First-principles data

Formula & System & Functional & Remark & Result \\
\hline
dissociation of adsorbed HCHO into adsorbed CH$_2$ and O on CO-precovered Mo(110) (12.5 CO per nm²) & 1.12 nm² cell & harmonic transition-state theory on r²SCAN+rVV10//rev-vdW-DF2 & the same calculation in rev-vdW-DF2 missed its lab check on clean surfaces' barriers & log10 of the rate constant of the forward reaction in s⁻¹ at 200 °C 3.8; log10 of the rate constant of the forward reaction in s⁻¹ at 300 °C 5.5; log10 of the rate constant of the forward reaction in s⁻¹ at 400 °C 6.7; log10 of the reverse reaction rate per site in s⁻¹ at unit coverages and 300 °C -10.0 \\
the reaction Rh(acac)3* + O* → Rh(CH3C(O)CHC(CH2)O)(acac)2* + OH* on Rh(100) & acac: acetylacetonate & harmonic transition-state theory on r²SCAN+rVV10//rev-vdW-DF2 & the same calculation in rev-vdW-DF2 missed its lab check on barriers & log10 of the forward rate constant in site⁻¹ s⁻¹ at 200 °C and unit coverages 3.5; log10 of the forward rate constant in site⁻¹ s⁻¹ at 300 °C and unit coverages 5.1; log10 of the forward rate constant in site⁻¹ s⁻¹ at 400 °C and unit coverages 6.2; log10 of the reverse reaction rate per site in s⁻¹ at unit coverages and 300 °C -13.8 \\